Simulation summary

## Na₂In₂SeTe₃ (C2)
PBEsol results
harmonic mean of the directional hole effective masses: 0.401 m_e
modulus of rigidity (Hill average): 5.39 GPa
VRH Young's modulus: 14.85 GPa
ν_H: 0.379
polycrystalline longitudinal sound velocity: 2.524 km/s

## PbGeS₂ (R3̄m)
HSE06 results
heat of formation: -0.3 eV/atom

## SrHSI (P6₃mc), constrained to the SrHSBr lattice
r2SCAN results
remark: without LO-TO splitting
highest optical phonon frequency at Γ: 2704 cm⁻¹

## MgCd₂ZnTe₄ (P4̄2m)
PET-OMAD-S (machine-learned potential) results
modulus of rigidity (Hill average): 15.10 GPa
VRH Young's modulus: 40.35 GPa
elastic constant C11: 54.08 GPa
elastic constant C12: 35.11 GPa
elastic constant C13: 34.65 GPa
elastic constant C33: 52.81 GPa

## Ga₂AlP₂As (P3̄m1), P = 3 GPa
PBEsol results
N(E) within ~0.2 eV of E_F: 0.413 states/eV per atom

## SrLiZn2Ga (Imm2)
HSE06 results
softest optical mode frequency at q = 0 (negative if unstable): 18.10 cm⁻¹

## SrBaNI (P63mc)
PBEsol results
elastic constant C33: 82.98 GPa
elastic constant C44: 21.74 GPa
ν_H: 0.281
polycrystalline longitudinal sound velocity: 3.671 km/s
S-wave velocity of the polycrystalline material: 2.025 km/s
Debye temperature derived from elastic moduli: 220.6 K

## CsLaPbF₆ (P3)
LDA results
calculated min. direct gap: 5.097 eV

## V₃B₄ (Immm), constrained to the Mo₃B₄ lattice
PBEsol results
softest optical mode frequency at q = 0 (negative if unstable): 210.1 cm⁻¹

## Cs₂SrSn₂Se₄ (C2/m)
optB88-vdW results
Debye temperature derived from elastic moduli: 147.7 K

## MgHfZn₆ (P4/mmm)
r2SCAN results
D_calc: 7.790 g/cc
average nearest-neighbour interatomic distance: 2.795 angstrom
a: 4.042 angstrom
lattice constant c: 7.764 angstrom
mean bond length between the Hf site and its 12 nearest neighbours: 2.830 angstrom

## Pb₆HfO₈ (Fm3̄m)
LDA results
atomic volume: 17 A^3/atom

## LaAgBi₂ (P4/nmm)
WC results
N(E) within ~0.2 eV of E_F: 0.326 states/eV per atom

## Cd₅ZnSeS₃Te₂ (Cm), (010)-plane biaxial strain: -2%
HISS+SOC results
atomic volume: 27 A^3/atom

## Ge₃Si₅ (P4̄m2), (110)-plane biaxial strain: +2.4%
rev-vdW-DF2 results
atomic volume: 22 A^3/atom

## rhombohedral double perovskite Ba₂BiSbO₆
PBEsol results
softest optical mode frequency at q = 0 (negative if unstable): 19.51 cm⁻¹

## Ti₃Zr (Cmmm), constrained to the Sc₃Zr lattice
LDA (VWN) results
calculated E_gap: 0.0 eV
expt.: unstrained Ti0.75Zr0.25 (alloy, α (hcp), P63/mmc): band gap 0 eV (a metal, no gap)

## In₄SbP₃ (Pm3̄m)
PET-OMAD-S (machine-learned potential) results
bulk modulus: 72 GPa

## Pb₂Hg₂Se₃Te (P3m1)
HSE06 results
heat of formation: -0.3 eV/atom

## Hf₂TiTe₆ (P3̄m1)
rVV10 results
atomic volume: 30 A^3/atom

## Ba₂CN₂BrI (Cm), P = 1.5 GPa
PBE0 results
calculated E_gap: 5.7 eV

## LuSb₂O₄Cl (P4/mmm), (100)-plane biaxial strain: +0.8%
r2SCAN results
lattice constant c: 8.825 angstrom
D_calc: 6.937 g/cc
average nearest-neighbour interatomic distance: 2.316 angstrom
min. Sb–1NN distance: 2.145 angstrom
maximum first-shell bond length around antimony: 2.159 angstrom
strain along the (100) plane normal: -0.593 %

## Mn5Si (Cmmm)
PET-OMat-S (machine-learned potential) results
modulus of rigidity (Hill average): 88.42 GPa
VRH Young's modulus: 227.8 GPa
ν_H: 0.288
polycrystalline longitudinal sound velocity: 6.244 km/s
S-wave velocity of the polycrystalline material: 3.406 km/s
Debye temperature derived from elastic moduli: 508.6 K

## CdInAlSe₃Te (P1)
PBEsol results
remark: doubtful
static dielectric constant κ: 11